First-principles data

We ran r2SCAN+rVV10 on the reaction Si-C + HF → Si-F + H-C of one molecule with one Si-C bond in amorphous SiOCN containing 11 atomic percent hydrogen (modeled as Si40O40N18C10H14) (for one 1.88 Å bond taken as typical, with C (coordinated to 2 H and 2 Si, at 106°, 106° and 129° to the bond) displaced from the attacked Si (coordinated to 2 O, 1 N and 1 C)) (remark: this method missed its lab check on reaction energies; the glass is a bond-switching model) and found that its free energy change of the reaction at 25 °C with every gaseous species at 1 bar is 0.11 eV, its free energy change of the reaction at 400 °C with every gaseous species at 1 bar is 0.70 eV and its free energy change of the reaction at 900 °C with every gaseous species at 1 bar is 1.47 eV.

We ran rev-vdW-DF2 on the reaction Co(CH2CHCH2)(CO)3(g) + SiH3CH3(g) → CoSi(s) + C2H4(g) + C2H2(g) + 3 CO(g) + 5/2 H2(g) (remark: this method missed its lab check, putting depositions too far uphill) and found that its ΔEel for the reaction is 4.43 eV, its Gibbs free energy change at 200 °C for gaseous reactants and products each at 1 bar is 0.44 eV, its Gibbs free energy change at 300 °C for gaseous reactants and products each at 1 bar is -0.28 eV and its Gibbs free energy change at 400 °C for gaseous reactants and products each at 1 bar is -1.00 eV.

When Cu_4 on single-layer MoSe2 (not reacted with the substrate) is calculated with PBEsol (remark: the same calculation in r2SCAN+rVV10 missed its lab check), the energy of the heaped or upright form less the flat-lying form is 0.04 eV.

When gaseous TeI (name: tellurium monoiodide) is calculated with B2GP-PLYP-D3(BJ)//ωB97X-D3(BJ) (remark: not checked against measurements; probably a little low, as the bonds to iodine come out too short), the vertical EA is 2.16 eV and the first VDE of the corresponding monoanion is 2.28 eV.

We ran RPBE//r2SCAN+rVV10 on the reaction PhSH → S* + C6H5* + H* (in which further bonds part too; PhSH = benzenethiol) on bare Mo(110) (1.12 nm² cell) (remark: r2SCAN+rVV10 missed its lab check on barriers) and found that its activation barrier relative to the adsorbed state is 0.44 eV and its ΔE‡ relative to the separated reactants is -0.97 eV.

When gaseous Sn(O)H (name: hydridooxotin) is calculated with ωB97M-V//ωB97X-D3(BJ), the O 2p AO contribution to the excess-electron MO (optimized anion) is 62 %, the H 1s AO contribution to the excess-electron MO (optimized anion) is 13 %, the Sn 5p AO contribution to the excess-electron MO (optimized anion) is 12 %, the Sn 5s AO contribution to the excess-electron MO (optimized anion) is 9 % and the rms radius of the anion orbital holding the extra electron after geometry relaxation is 1.9 Å.

We ran r2SCAN on the F_O–Cu_Zn center in wurtzite ZnO (q = 0) (remark: such values missed their lab check) and found that its initial-state O 1s ΔBE referenced to the defect-free host (1 atom, distance to defect center 2.5 Å, algebraic minimum over 2 nonequivalent sites at that distance) is -0.48 eV, its initial-state O 1s core-level binding energy shift relative to the pristine crystal, averaged over 2 atoms at 2.5 Å from the defect center (higher value of 2 inequivalent site types at that distance) is -0.10 eV, its initial-state O 1s core-level binding energy shift relative to the pristine crystal for an atom 3.4 Å from the defect center is 0.15 eV, its average change in oxygen 1s binding energy from its perfect-crystal value for 2 atoms 3.8 Å from the defect center (initial-state approximation) is 0.15 eV and its average change in oxygen 1s binding energy from its perfect-crystal value for 2 atoms 4.2 Å from the defect center (initial-state approximation) is 0.11 eV.

We ran r2SCAN with HSE06 band edges on vanadium at the La position in hexagonal La2O3 [P-3m1] (remark: a further charge may be stable; this method missed its lab check) and found that its upper limit of the stable charge-state range is 2 e.

We ran ωB97X-D3(BJ) on the insertion reaction Al(CH3)2Cl + SiCl2 → Al(SiCl2CH3)(CH3)Cl in the gas phase and found that its Hirshfeld (stockholder) charge of aluminum in the product is 0.47 e and its Hirshfeld (stockholder) charge of silicon in the product is 0.21 e.

When gaseous LuCl3 (name: lutetium trichloride) is calculated with ωB97M-V//ωB97X-D3(BJ), the Cl 3p weight in the hole orbital created by vertical ionization is 99 % and the hole-orbital RMS radius (vertical ionisation) is 2.6 Å.

We ran r2SCAN ΔSCF on r2SCAN+rVV10 geometries on an O atom (in C5H9O2; bonded to C, and to Si of the surface; accepting an H bond from O) of reacted acetylacetone (enol) (turned into C5H9O2 (with H from the slab, on Si)) on hydrogen-passivated Si(110) surface with one H per outermost Si atom (surface concentration Γ = 0.80 nm⁻²) (remark: other products may be lower) and found that its BE(O 1s) relative to E_vac of the surface prior to adsorption (single-line experimental calibration) is 536.19 eV.

When a thermal ALD recipe for Rh on Rh(111) that doses dicarbonyl(cyclopentadienyl)rhodium(I), NH3 and H2 in that order (doses: 10 Pa for 2 s then 100 Pa for 10 s then 100 Pa for 10 s, with 5 s purges) is calculated with a mean-field microkinetic model on rev-vdW-DF2 (worse than guessing on published processes) (remark: this model missed its lab check; the model has no sink for the precursor's carbon, so any that stays limits growth; self-limited growth, with solid C favoured), the net Rh deposition per ALD cycle at 200 °C is 0.64 atoms/nm².

When Gd-substituted wurtzite Al0.67Sc0.33N (8.33% cation-site substitution) (fully relaxed Al28Sc16Gd4N48 supercell, one special quasi-random structure) is calculated with r2SCAN+rVV10, the volume per cation site is 24.17 Å^3, the c/a ratio is 1.516 and the average internal structural parameter u is 0.3985.

We ran r2SCAN+rVV10 on the reaction Ta(NMe2)5 → Ta(NMe2)4* + NMe2* (Ta(NMe2)5 = pentakis(dimethylamido)tantalum) at a full inhibitor layer of bis(dimethylamino)dimethylsilane (bound by SiMe2(NMe2)2 → SiC6H17N2* + ½ H2; 1.9 per nm²), less one molecule per cell, on bare Ru(0001) (1.57 nm² cell) (remark: an unconfirmed saddle; the inhibitors move aside, over an unknown barrier) and found that its reacting Ta···N separation at the transition state is 3.05 Å, its reacting Ta···Ru separation at the transition state is 2.68 Å and its reacting N···Ru separation at the transition state is 2.08 Å.

When Ir vacancy in IrSi [Pnma] is calculated with PBEsol + transition-state theory with r2SCAN vibrations (remark: the same calculation in r2SCAN missed its lab check on diffusion in compounds; the perfect crystal would probably distort at 0 K; a lower path may exist; the crystal distorts easily, so it may depend on the cell; an unusually small prefactor, for which the harmonic approximation is untested), the log₁₀ of the defect's own diffusivity parallel to c (cm²/s, not multiplied by defect concentration) at 300 °C is -29.2.

We ran RPBE-D3//r2SCAN+rVV10 on atomic S adsorbed on α-cristobalite SiO2(101) with 2.4 OSiMe3 and 2.4 OH per nm² (coverage 0.61 per nm², reacted: CH3S (with CH3 from the surface, on Si)) (remark: not checked against measurements; one of several forms of this termination; other products may be lower) and found that its reactive adsorption energy from the gas (negative if exothermic) is -3.21 eV.

We ran r2SCAN+rVV10 on the removal of one surface atom as H2O(g) on initially clean amorphous InGaZnO4 with 5.2 adsorbed H atoms per nm² (1.16 nm² surface cell) (remark: not checked against measurements; a rebuilt layer, which a real surface needn't reach; an upper bound; one patch of a glass that a learned potential made) and found that its lowest-energy removal cost among the sites examined, any ligands taken off the surface is 1.83 eV.

When the reaction N-H* + HfCp(NMe2)3 → N-Hf(C5H5)(NMe2)2* + HNMe2 (HfCp(NMe2)3 = (cyclopentadienyl)tris(dimethylamido)hafnium) at a full inhibitor layer of trichloro(propyl)silane (bound by Si(nPr)Cl3 + H* → SiC3H7Cl2* + HCl; 2.6 per nm²) on amorphous Si3N4 with 4.3 NH2 and 4.3 NH per 100 Å² of surface (lateral cell area 1.16 nm², under 10 Pa of gas) is calculated with transition-state theory on rev-vdW-DF2//r2SCAN+rVV10 (remark: not checked against measurements; from a constrained structure, not a true saddle; its edge-sharing tetrahedra may be unusually reactive; one patch of a glass that a learned potential made; the final products' energy is unknown; the slab has a lower form; with estimated vibrations), the log10 of the site-normalised net rate (s⁻¹) at 150 °C, parallel reactions not considered is -38.7, the log10 of the site-normalised net rate (s⁻¹) at 250 °C, parallel reactions not considered is -32.2 and the log10 of the site-normalised net rate (s⁻¹) at 350 °C, parallel reactions not considered is -27.7.

When the reaction C2H5S* + H* → EtSH at a full inhibitor layer of ethanethiol (bound by EtSH + OH* → C2H5S* + H2O; 3.3 per nm²) on amorphous HfO2 with 6.7 OH/nm² (1.19 nm² supercell) is calculated with ωB97M-V//r2SCAN+rVV10 (remark: r2SCAN+rVV10 missed its lab check on layers' densities and losses; one patch of a glass that a learned potential made; the reference surface relaxed to a lower form), the kinetic barrier is 0.94 eV, the ΔE_rxn to the adsorbed products is 0.89 eV, the E_rxn, separated final state is 2.44 eV and the byproduct desorption energy, E_des is 1.54 eV.

We ran HISS on interstitial H near the interface of amorphous SiO2 on amorphous InGaZnO4 (6.0 Å into the amorphous InGaZnO4 from interface 2, bonded to 1 O at charge +1, bonded to 1 In + 1 Zn at charge -1) (remark: one site in one model; one charge is only metastable; the glass itself may hold the carrier; not converged with the cell's size; the same calculation in HSE06 missed its lab check) and found that its (+1/-1) charge transition level above the a-InGaZnO4 VBM is 4.26 eV.

When the gas-phase reaction Ru(C2H5)Cp(CO)2 + cyclo[CH2SiH2CH2SiH2] → Ru(CH2SiH2CH2SiH2CH2CH3)Cp(CO)2 (second reactant: a molecular model of a carbosilane ring of two Si; surface modeled: a low-k organosilicate) is calculated with ωB97M-V//ωB97X-D3(BJ) (remark: not checked against measurements), the enthalpy of reaction at 298 K is -88.9 kJ/mol, the reaction Gibbs energy ΔrG at 100 °C and 1 bar is -23.7 kJ/mol, the reaction Gibbs energy ΔrG at 200 °C and 1 bar is -5.0 kJ/mol, the reaction Gibbs energy ΔrG at 300 °C and 1 bar is 13.8 kJ/mol and the reaction Gibbs energy ΔrG at 400 °C and 1 bar is 32.7 kJ/mol.

When gas-phase dissociative attachment (e + ZrCl2(OH) → OH⁻ + ZrCl2) is calculated with r2SCAN-D4//ωB97X-D3(BJ) (remark: not checked against measurements), the 0 K thermochemical threshold energy is 3.98 eV.

When boron at a Σ5 coincidence-site-lattice symmetric tilt boundary in fcc Cu, (210) plane and [001] tilt axis (GB solute coverage = 1.17 atoms nm⁻²) is calculated with PBEsol (remark: the same calculation in r2SCAN missed its lab check), the solute segregation energy from its most stable site in bulk Cu to the most favourable segregation site (negative for exothermic segregation) is -1.69 eV.

We ran ωB97X-D3(BJ) on gaseous PH2(SH)⁺ (doublet, cation of: (sulfanyl)phosphine) and found that its center-to-ligand P-H separation is 1.407 Å, its interatomic distance d(P-S) is 2.018 Å, its θ(H–P–H) is 108 degrees, its smallest H–P–S bond angle is 105 degrees and its largest ∠H–P–S is 110 degrees.